Computed values

## ScBiO4 (space group Cmmm), Cd substituting for Sc, 1 in 4
r²SCAN results
substitution energy: 8.63 eV